DFT results

| Formula | Space group | Theory | Result |
|---|---|---|---|
| Ni5CuGa4 | P4/mmm | r²SCAN | permittivity at 633 nm (ε1) -4.9; permittivity at 633 nm (ε2) 11 |
| CsCuHfS$_3$ | Cmcm, no. 63 | r²SCAN | mean Bader charge (Cs) 0.82 e; mean Bader charge (Cu) 0.46 e; mean Bader charge (Hf) 2.24 e; mean Bader charge (S) -1.17 e |
| C6H6KNaO7 | P-1 | r²SCAN+rVV10 | bulk modulus 25 GPa |
| Ra$_2$PaAmO$_6$ | Fm$\bar{3}$m, no. 225 | r²SCAN | net moment 0.00 μB per atom |